We ran a mean-field microkinetic model on RPBE//rev-vdW-DF2 (worse than guessing on published processes) on Ru growth on Ru(10-15) by thermal ALD with an EBBDRu/O<sub>3</sub>/H<sub>2</sub> pulse sequence (doses: 10 Pa for 2 s then 100 Pa for 10 s then 100 Pa for 10 s, with 5 s purges, PhEt: ethylbenzene) (remark: this model missed its lab check; every site acts as a step edge in the model; the precursor already loosens a ligand as it lands; the model has no sink for the precursor's carbon, so any that stays limits growth; unlimited, CVD-like growth from an endless supply of gas; may be a numerical spike) and found that its net number of Ru atoms deposited per unit area per cycle at 100 °C is 42000 atoms/nm².